Simulation summary

crystal & space group & method & E_hull [meV/atom] & cohesive energy [eV per atom] & theoretical density [g/cm³] & formation energy per atom including spin-orbit coupling [eV per atom] \\
\hline
monoclinic Co3V2MgSb3 & Cc & r2SCAN & 0.0 & 3.94 & 7.52 & -0.284 \\